(110) surface of germanium with every outermost atom terminated by a single hydrogen atom, etch step (*Ge)GeF3 → *GeF + GeF2(g) (GeF2 leaving; once the site has reacted with 2 HF), 1.36 nm² slab model
functional: r2SCAN+rVV10
remark: its k-points omit Γ, so the gap may be too wide
pre-reaction highest occupied energy level of the slab with respect to vacuum: -5.46 eV
vacuum-referenced lowest unoccupied eigenvalue of the slab prior to the step: -3.72 eV

(101) surface of α-cristobalite SiO2 with a single-silanol density of 4.9 nm⁻², etch step (*O)2SiCl2 + HCl(g) → (*O)SiCl3 + *OH (HCl breaking the Si-O back bond; once the site has reacted with 1 HCl), 1.63 nm² slab model
functional: r2SCAN+rVV10
pre-reaction highest occupied energy level of the slab with respect to vacuum: -8.18 eV
vacuum-referenced lowest unoccupied eigenvalue of the slab prior to the step: -1.59 eV
change in the slab's outward dipole per simulation cell on going from the unreacted surface to the saddle point: -0.14 e Å

Si(100)-(2×1), with one OH and one H on each dimer, and every OH on the same side of the row, reaction O-H* + O-SiH(NMe2)2* → (O)2SiH(NMe2)* + HNMe2 (later ligand exchange; following O-H* + SiH(NMe2)3 → O-SiH(NMe2)2* + HNMe2; the grafted Si is bonded to one O of the surface), 1.18 nm² cell
functional: r2SCAN+rVV10
remark: its k-points omit Γ, so the gap may be too wide; may be largely strain
highest occupied orbital energy E_HOMO of the reacted slab (vacuum level at zero, any gaseous product desorbed): -4.83 eV
lowest unoccupied orbital energy of the slab on the vacuum scale after the step, once any gaseous product has left: -3.28 eV